## Pb2ZrTiO6 (P4/mmm)
WC results
lowest zone-center optical phonon frequency (negative if imaginary): -203.6 cm⁻¹